First-principles data

* Si–O bond cleavage in SiF3-OSiF3 (a cluster model of SiO2) by HF2⁻ in aqueous solution, 3 additional explicit H₂O, etchant at 1 mol L⁻¹, associative reaction path: ωB97M-V/C-PCM//B3LYP-D4 (remark: this method missed its lab check; the change with temperature is unreliable; rough, as its top isn't a saddle) base-10 logarithm of the per-bond Eyring rate in s⁻¹ at 80 °C and an etchant concentration of 1 mol L⁻¹ 6.9
* SiO2(101) (α-cristobalite, 4.9 single silanols/nm²), reaction O-SnCl3* + NH3 → O-SnCl2(NH2)* + HCl (co-reactant's ligand exchange; following O-H* + SnCl4 → O-SnCl3* + HCl; the grafted Sn is bonded to one O of the surface), simulation cell of area 1.63 nm²: transition-state theory on RPBE//r2SCAN+rVV10 (remark: r2SCAN+rVV10 missed its lab check on barriers; a lower path may exist) decadic logarithm of the rate of passage over the barrier (s⁻¹ per empty site) starting from gas at 1 Torr and 300 °C -1.0, decadic logarithm of the rate of passage over the barrier (s⁻¹ per empty site) starting from gas at 1 Torr and 400 °C -0.6, decadic logarithm of the unimolecular rate constant (s⁻¹) for reaction of the adsorbed complex at 100 °C -3.8, decadic logarithm of the unimolecular rate constant (s⁻¹) for reaction of the adsorbed complex at 200 °C -0.5, decadic logarithm of the unimolecular rate constant (s⁻¹) for reaction of the adsorbed complex at 300 °C 1.7, decadic logarithm of the unimolecular rate constant (s⁻¹) for reaction of the adsorbed complex at 400 °C 3.2
* reaction NiCp(NO)(g) + 4 N2O(g) → Ni(s) + 5 CO(g) + 5/2 H2(g) + 9/2 N2(g): CCSD(T) with measured sublimation enthalpies change in enthalpy on reaction, ΔH, at 298 K -10.94 eV
* reaction Ru(acac)2(CO)2* → Ru(acac)2(CO)* + CO* on Ru(10-15) predosed with 8.9 H per nm², 1.69 nm² cell, acac: acetylacetonate: harmonic transition-state theory on optB88-vdW//rev-vdW-DF2 (remark: the same calculation in rev-vdW-DF2 missed its lab check on clean surfaces' barriers; any barrier to entering the layer is left out; may be too fast, as any rise to the separated fragments isn't counted) log10(s_r) at 300 °C, with s_r the reactive sticking coefficient without blocking by the layer 0.0
* isolated B adatom on the bare RuAl(110) surface: transition-state theory on RPBE with rev-vdW-DF2's prefactor (remark: the same calculation in r2SCAN+rVV10 missed its lab check on barriers) Γ_hop per path in the easiest direction at 25 °C 1.5e-15 s⁻¹, Γ_hop per path in the easiest direction at 100 °C 5.9e-10 s⁻¹, Γ_hop per path in the easiest direction at 250 °C 0.0015 s⁻¹, Γ_hop per path in the easiest direction at 400 °C 5.2 s⁻¹
* amorphous InGaO_x (In/Ga = 1/2), O atom (bonded to 2 In and 1 Ga at 1.89 to 2.02 Å), quenched, defect-free, sample ID 5: HSE06 on r2SCAN geometries (remark: such values missed their lab check; a learned potential made the glass) C_Q(¹⁷O) 6.33 MHz
* alpha-GeSe (Pnma), Sb on Se's site: DFT-HSE06 closest antimony–germanium distance, charge state +1 2.70 Å, off-center displacement of Sb (charge state +1) 0.46 Å
* wurtzite AlN (P63mc), Hf on Al's site next to Hf on Al's site, charge -1, spin 1/2, about Cs symmetry, nucleus: Al with 4 N at 1.85 to 1.91 Å, 3.34 Å from the atom with the most spin, mean of 2 alike: DFT-HSE06 integrated spin magnetization in the atom's Voronoi volume 0.003 electrons, local p-channel spin population (PAW-sphere projection) 0.001 electrons
* the aqueous cleavage of the Ge-H bond of GeH2(SiH3)-H (a cluster model of SiGe) by HF2⁻ with NH4⁺, 3 further explicit waters, etchant at 1 mol/L, its parts already together, direct path with no adduct: PBE0-D3(BJ)/SMD//B3LYP-D4 (remark: this method missed its lab check; ωB97M-V's barriers for Ge and SiGe are far above those from measured etch rates) activation free energy at 25 °C (largest rise from the reactants or any earlier minimum) 127.4 kJ/mol, log10 of the per-bond transition state theory rate in s⁻¹ at 25 °C with 1 M preformed etchant complex -9.5
* amorphous GaZnO_x (Ga/Zn = 1/1), O atom (bonded to 2 Ga and 1 Zn at 1.82 to 2.04 Å), quenched, defect-free, sample ID 7: HSE06 on r2SCAN geometries (remark: such values missed their lab check; a learned potential made the glass; the sign means little, as η is near 1) C_Q(¹⁷O) 5.84 MHz
* initially bare (110)-oriented rutile SnO2 after a surface uptake of 2.3 × 10¹⁴ HBr/cm², removal of one surface atom as H2O(g), cell area 1.29 nm²: RPBE//r2SCAN+rVV10 (remark: not checked against measurements; an upper bound; sensitive to the slab's thickness) energy of removal at the most favourable site found, using surface ligands where any are needed 2.69 eV
* amorphous In-Ga-Zn-O (In:Ga:Zn = 5:1:6), O atom (bonded to 3 In; 2.91 Å from the defect) at an O vacancy holding one H (charge -1; as H on metal; the missing O was bonded to 3 In and 1 Ga; nearest metals In at 2.2 Å, In at 2.6 Å, Ga at 2.7 Å, In at 2.8 Å and In at 3.3 Å): LAK on r2SCAN geometries (remark: such values missed their lab check; a learned potential made the glass; it may ionize in a larger cell; metals trap two of the electrons, and in HSE06 such forms are almost never as stable as charge +1) C_Q(¹⁷O) 5.04 MHz
* amorphous InZnO_x (In/Zn = 1/5), In atom (bonded to 4 O and 1 H; to 4 O without the defect; 1.90 Å from the defect) at interstitial H (charge -1; as H on metal; nearest metals Zn at 1.7 Å, In at 1.9 Å, In at 2.8 Å, Zn at 2.8 Å and Zn at 2.9 Å): DFT-r2SCAN (remark: not checked against measurements; a learned potential made the glass; usually not the lowest form at this charge; without the cell's charged background, about 0.2 eV higher per unit of positive charge; with the core hole its sign may differ) initial-state In 1s core-level binding energy shift relative to the In average in the defect-free film -0.02 eV, initial-state indium 1s core-electron binding energy minus that of the same atom without the defect -0.35 eV
* heavily F-doped α-Ga2O3 (R-3c), [F] = 6.5×10²⁰ cm⁻³ (1.04% of O sites), neutral dopants on a regular lattice, r2SCAN cell of the dopant-free crystal, SOC off: LAK on r2SCAN geometries (remark: not checked against measurements) Fermi level referenced to the CBM in the charged, jellium-compensated undoped cell with as many conduction electrons 0.865 eV
* tetragonal O4SnZn2 (P4_122), point defect As_Zn, at the 4a Wyckoff position with 6 O nearest neighbours, average distance 2.13 Å: r2SCAN with HSE06 band edges (remark: a further charge may be stable) most positive stable charge state 3 e, lowest stable charge state 1 e
* tetragonal Al3Ru2 (I4/mmm), vacancy-mediated migration of lithium, at an Al lattice site with a paired Al vacancy, rich limits bounded by the pure elements or by spontaneously forming vacancies, no competing compounds included: PBEsol on r2SCAN geometries (remark: the same calculation in r2SCAN missed its lab check; an upper bound; diffusion in real samples may be far faster) E_a for diffusion, equilibrium c_v, Ru-rich 2.92 eV, E_a for diffusion, equilibrium c_v, Al-rich 4.04 eV
* adsorbed Cu(C2H5) → adsorbed Cu(C2H4) + adsorbed H on θ-CuAl2(101) with Al/Cu termination: harmonic transition-state theory on r2SCAN+rVV10//rev-vdW-DF2 (remark: the same calculation in rev-vdW-DF2 missed its lab check on barriers) log10 of the forward rate coefficient in s⁻¹ at 200 °C 1.7, log10 of the forward rate coefficient in s⁻¹ at 300 °C 3.7, log10 of the forward rate coefficient in s⁻¹ at 400 °C 5.1, 300 °C reverse rate constant per site at unit coverages, log10(k/s⁻¹) 5.3
* wurtzite-type ZnO with cadmium substituted on 8.33% of the cation sites, (0001) film, +2% biaxial strain, one Zn44Cd4O48 SQS, lowest-barrier unconstrained switching path found, 48 f.u.: r2SCAN+rVV10 (remark: not checked against measurements) ferroelectric switching barrier 54.8 meV per formula unit
* monoclinic HfO2 (P2_1/c), Lu_Hf-V_O, oxygen site having 3 hafnium neighbours, mean distance 2.08 Å, excess of spin-up over spin-down worth 0 μB at charge -1 and 1 μB at charge -2: DD-r2SCAN (remark: the pair isn't bound at some charges; from an extrapolated curve; such barriers missed their lab check, and real ones can be far lower) ΔE_b for electron capture, q = -1 (classical, from potential energy curves along the configuration coordinate) 0.03 eV, nonradiative electron capture barrier in the Marcus approximation, charge state -1 before capture 0.04 eV
* bare Cu(111) slab, C atom (in C4H10AlO; bonded to 3 H and Al) of the adsorbed product of the step AlMe2(OiPr) → AlMe(OiPr)* + Me*, adsorption density 1.14 nm⁻²: r2SCAN+rVV10 (remark: the product may have lower forms) carbon–hydrogen bond length 1.09 Å, carbon–aluminum bond length 1.95 Å, vertical distance above the highest heavy atom of the adsorbate-free surface 3.7 Å
* clean wurtzite ZnO(10-10) surface, recoil ejection of Zn from the surface, kick 25° from the outward normal at a random open azimuth to the Zn atom with 3 Zn-O bonds to the surface, 0.34 Å below the highest atom, 1.34 nm² cell at 0 K, single trajectory after a 9.671 eV recoil: r2SCAN molecular dynamics magnetization integrated over the atomic spheres of the Zn at 11.55 fs 0.00 Bohr magnetons, magnetization integrated over the atomic spheres of the Zn at 22.68 fs 0.00 Bohr magnetons, magnetization integrated over the atomic spheres of the Zn at 35.76 fs 0.21 Bohr magnetons, magnetization integrated over the atomic spheres of the Zn at 51.78 fs 0.36 Bohr magnetons, magnetization integrated over the atomic spheres of the Zn at 72.76 fs 0.32 Bohr magnetons, magnetization integrated over the atomic spheres of the Zn at 102.76 fs 0.11 Bohr magnetons
* zinc blende AlN with Sr on 16.7% of the cation sites and Ge on 16.7% of the cation sites, stress-free, one quasi-random Al32Sr8Ge8N48 cell: r2SCAN+rVV10 mean q_B(Al) 2.48 e, mean q_B(Ge) 1.98 e, mean q_B(Sr) 1.42 e, mean q_B(N) -2.22 e
* orthorhombic MoN (Pnma), Sn impurity, chemical-potential range limited by precipitation of the pure elements or by vacancies forming spontaneously, without other compounds as competing phases: DFT-r2SCAN (remark: not checked against measurements; the perfect host can distort, which makes this less sure; this route is in doubt) activation energy for interstitial diffusion at equilibrium under Mo-rich conditions, referenced to the most stable site 10.17 eV, activation energy for interstitial diffusion at equilibrium under N-rich conditions, referenced to the most stable site 11.20 eV
* ZrO2 in the polar orthorhombic Pca2_1 structure with Mg replacing 3.12% of the cations and O vacancies on 1.56% (compensating) and 1.56% (uncompensated) of the O sites, zero stress, single Zr31MgO62 SQS, lowest-energy unconstrained switching path found, 32 f.u. reversed: DFT-r2SCAN (remark: not checked against measurements; may be too high; a path that begins at a vacancy wasn't tried) ferroelectric switching barrier 34.9 meV per formula unit
* bare iridium (111) substrate, band of the antisymmetric deformation of CH3 bonded to Pt (mixed with the antisymmetric deformation of CH3 bonded to C; antisymmetric deformation of CH3 bonded to Ir; 5 modes per cell) at the reacting site after the step Pt(MeCp)Me3 → Pt(MeCp)Me2* + Me*, simulation cell of 1.0 nm²: rev-vdW-DF2 (remark: such values missed their lab check in r2SCAN+rVV10; other bonds also changed, which the equation doesn't show; the product may have lower forms) intensity-weighted mean harmonic frequency 1404 1/cm
* alpha-GaN, Sc_Ga-H_i, most stable configuration of each charge state: DFT-r2SCAN (remark: not checked against measurements) lowest principal elastic dipole moment at charge -1 and E_F = E_v (positive sign: defect expands the lattice) 9.2 eV, intermediate principal value of the elastic dipole tensor (positive = expansive) for charge state -1, Fermi level at the VBM 10.1 eV, largest eigenvalue of the defect force-dipole tensor at charge -1, with the Fermi level at the valence band edge (positive when the defect expands the lattice) 13.5 eV
* gas-phase dissociative electron attachment e⁻ + La(NHMe)3 → La(NHMe)2 + NHMe⁻: r2SCAN-D4//ωB97X-D3(BJ) (remark: not checked against measurements) thermodynamic threshold (T = 0 K) 3.21 eV
* elementary step RuF5(ads) → RuF4(ads) + F(ads) on CsCl-structured RuSi(110) terminated by both Ru and Si, at N(CH3)2 precoverage of 3.1 nm⁻², A = 0.97 nm²: optB88-vdW//rev-vdW-DF2 (remark: the same calculation in rev-vdW-DF2 missed its lab check on clean surfaces' barriers; the saddle has no imaginary mode on a rigid slab) E_TS relative to the gas-phase reactant -4.55 eV
* cubic O3Y2 (Ia-3), Al_Y-Al_Y, charge -1, spin 1/2, on the Y site with 6 O at a mean 2.28 Å and the Y site with 6 O at a mean 2.28 Å, about C1 symmetry, nucleus: Al with 4 O at 1.81 to 1.89 Å, part of the defect, 6.27 Å from the atom with the most spin: DFT-HSE06 (remark: the isotropic part lacks core polarization) aluminum-27 A-tensor principal value closest to zero 0.33 MHz, intermediate-magnitude principal value of the ²⁷Al hyperfine tensor 0.34 MHz, aluminum-27 A-tensor principal value with the largest magnitude 0.50 MHz
* SiHCl3 adsorbed on monolayer WS2 (freestanding), associative (non-dissociative) adsorption at 0.72 nm⁻²: r2SCAN+rVV10 slab deformation energy 0.00 eV, energy cost of distorting the adsorbate from its free geometry to its adsorbed geometry 0.00 eV, adsorbate-surface interaction energy relative to the deformed fragments -0.36 eV, nonlocal correlation contribution to the adsorption energy (dispersion) -0.29 eV, change in vibrational zero-point energy (ZPE) due to adsorption 0.01 eV, highest harmonic vibrational frequency of the adsorbate 2302 1/cm
* bare molybdenum (110) substrate, band of the umbrella of CH3 bonded to three Mo (mixed with the antisymmetric deformation of CH3 bonded to three Mo; one mode per cell) at the reacting site after the step NMe2* → NMe* + CH3* (earlier: NMe2 is adsorbed alone), simulation cell of 1.1 nm²: rev-vdW-DF2 (remark: not checked against measurements; the product may have lower forms) integrated IR absorption intensity per cell, polarised along the surface normal 14 km/mol
* normal spinel Al2MgO4, point defect Ni_Al: DFT-HSE06 (remark: a charge may not be stable; a further charge may be stable; this method missed its lab check) lowest stable charge state -2 e